Simulation summary

formula & space group & system & method & remark & result \\
\hline
Ag2CrO2 & P-3m1 & (01-11) surface & r²SCAN & on (01−11), C next to Cr, H to Cr and O & ΔE‡_diss(CH$_{4}$*, r²SCAN) 1.17 eV; dissociative adsorption barrier of gas-phase CH$_{4}$ (r2SCAN) 1.031 eV; DFT-r2SCAN transition-state energy for bond cleavage in CH$_{4}$ 1.03 eV \\
T′-La$_{2}$PdO$_{4}$ & I4/mmm & - & r2SCAN+rVV10 & - & incompressibility 144 GPa \\
AgTe$_{3}$ & Im$\bar{3}$m & - & r2SCAN+rVV10 & - & heat of formation -0.02 eV per atom \\
Ba$_{3}$SnN & P6$_{3}$/mmc & neutral nitrogen monovacancy ($\mathrm{V_{N}}$), N-rich & r²SCAN & - & ΔE$_{f}$ 0.36 eV \\